compound; space group; system; theory; remark; result
NbTaO₅; Pm; -; r2SCAN meta-GGA; doubtful; hole mass (harmonic mean over directions) 2.153 m_e
Ti₃SiO₈; C2/m; ε_biax = -0.8% in the (001) plane; GFN1-xTB (tight binding); -; "hole mass (harmonic mean over directions) 1.010 m_e; energy relative to the unstrained cell 1.214 meV/atom; mean in-plane stress, positive in tension -2.731 GPa"